bare Ru(0001) surface, reaction MoO2Cl2 → MoOCl* + O* + Cl* (in which further bonds part too), 1.01 nm² cell; optB88-vdW//r²SCAN+rVV10 (remark: r2SCAN+rVV10 missed its lab check on barriers; a higher saddle may lie on the way; the saddle may be that of another motion); ETS relative to the separated reactants -2.47 eV
methylated a-SiO2 (SiOCH model) with 2.8 Si-CH3 and 1.4 OH per nm², reaction O-H* + CoCp2 → O-Co(C5H5)* + CpH (CoCp2 = bis(cyclopentadienyl)cobalt) at a full inhibitor layer of bis(dimethylamino)dimethylsilane (bound by SiMe2(NMe2)2 + H* → SiC4H12N* + C2H7N; 0.7 per nm²), 1.45 nm² cell; optB88-vdW//r²SCAN+rVV10 (remark: not checked against measurements; from a constrained structure, not a true saddle; one patch of a glass that a learned potential made; the slab may have a lower form); ETS relative to the separated reactants 0.83 eV; activation energy Ea referenced to the adsorbed state 1.64 eV; inhibitor-induced shift in transition-state energy (inhibited minus uninhibited surface, each at its best site) 0.55 eV
amorphous Si3N4 with 4.3 NH2 and 4.3 NH per nm², carrying the product of N-H* + Mo(NtBu)2(NMe2)2 → N-Mo(NtBu)2(NMe2)* + HNMe2, reaction Mo(NtBu)2(NMe2)* + H2 → MoH(NtBu)2* + HNMe2, 2.33 nm² cell; optB88-vdW//r²SCAN+rVV10 (remark: not checked against measurements; its edge-sharing tetrahedra may be unusually reactive; one patch of a glass that a learned potential made; the reference surface relaxed to a lower form; the slab has a lower form); ETS relative to the separated reactants 1.35 eV; reaction energy to the adsorbed products, relative to the separated reactants 0.34 eV; ΔE, separated reactants → separated products 0.89 eV; byproduct desorption energy, E_des 0.55 eV
clean TiN(100) surface, reaction Ru(EtCp)2 → C14H17Ru* + H* (by C-H scission, on the surface's metal atoms; Ru(EtCp)2 = bis(ethylcyclopentadienyl)ruthenium) at a full inhibitor layer of 1,3-dimethylimidazol-2-ylidene (bound by IMe → C5H7N2* + ½ H2; 3.4 per nm²), less one molecule per cell,, 1.78 nm² cell; r²SCAN+rVV10 (remark: not checked against measurements; a higher saddle may lie on the way; an unconfirmed saddle); ETS relative to the separated reactants 0.98 eV; activation energy Ea referenced to the adsorbed state 1.96 eV; inhibitor-induced shift in transition-state energy (inhibited minus uninhibited surface, each at its best site) 0.65 eV
bare Cu(111) surface, reaction Hf(MeCp)2Me(OMe) → Hf(MeCp)2(OMe)* + Me* (Hf(MeCp)2Me(OMe) = methoxo(methyl)bis(methylcyclopentadienyl)hafnium) at a full inhibitor layer of acetic acid (bound by AcOH → C2H3O2* + ½ H2; 6.7 per nm²), 1.48 nm² cell; optB88-vdW//r²SCAN+rVV10 (remark: not checked against measurements; a higher saddle may lie on the way; a lower path may exist; an unconfirmed saddle; its electronic state is in doubt; the inhibitors move aside, over an unknown barrier); ETS relative to the separated reactants 1.97 eV; activation energy Ea referenced to the adsorbed state 2.77 eV; inhibitor-induced shift in transition-state energy (inhibited minus uninhibited surface, each at its best site) 2.37 eV
bare W(110) surface, reaction Hf(OtBu)4 → Hf(OtBu)3* + OtBu* (Hf(OtBu)4 = tetrakis(tert-butoxo)hafnium) at a full inhibitor layer of (dimethylamino)trimethylsilane (bound by SiMe3(NMe2) → SiC5H14N* + ½ H2; 2.0 per nm²), 1.48 nm² cell; rev-vdW-DF2//r²SCAN+rVV10 (remark: not checked against measurements; from a constrained structure, not a true saddle; the inhibitors move aside, over an unknown barrier); ETS relative to the separated reactants 3.41 eV; activation energy Ea referenced to the adsorbed state 4.05 eV; inhibitor-induced shift in transition-state energy (inhibited minus uninhibited surface, each at its best site) 5.65 eV
amorphous HfO2 with 6.7 OH per nm², reaction O-H* + Hf(NEtMe)4 → O-Hf(NEtMe)3* + HNEtMe (Hf(NEtMe)4 = tetrakis(ethylmethylamido)hafnium) at a full inhibitor layer of butanethiol (bound by BuSH + OH* → C4H9S* + H2O; 3.3 per nm²), less one molecule per cell,, 1.19 nm² cell; HSE06-D3(BJ)//r²SCAN+rVV10 (remark: not checked against measurements; one patch of a glass that a learned potential made); ETS relative to the separated reactants -1.03 eV; activation energy Ea referenced to the adsorbed state 0.22 eV; inhibitor-induced shift in transition-state energy (inhibited minus uninhibited surface, each at its best site) 1.16 eV; reaction energy to the adsorbed products, relative to the separated reactants -1.71 eV; ΔE, separated reactants → separated products -1.57 eV
amorphous Al2O3 surface bearing 7.2 OH groups per nm², reaction O-H* + RuCpEt(CO)2 → O-Ru(C5H5)(CO)2* + C2H6 (RuCpEt(CO)2 = dicarbonyl(cyclopentadienyl)(ethyl)ruthenium), 1.11 nm² cell; ωB97M-V//r²SCAN+rVV10 (remark: r2SCAN+rVV10 missed its lab check on barriers; one patch of a glass that a learned potential made; the saddle may be that of another motion; the slab has a lower form); ETS relative to the separated reactants 0.72 eV
bare Mo(110) surface, reaction HfCl4 → HfCl3* + Cl* at a full inhibitor layer of 3-hexyne (bound by hexyne → C6H9* + ½ H2; 3.3 per nm²), less one molecule per cell,, 1.54 nm² cell; optB88-vdW//r²SCAN+rVV10 (remark: not checked against measurements; the top may be a constrained point on the way into the layer); ETS relative to the separated reactants -0.23 eV; inhibitor-induced shift in transition-state energy (inhibited minus uninhibited surface, each at its best site) 2.53 eV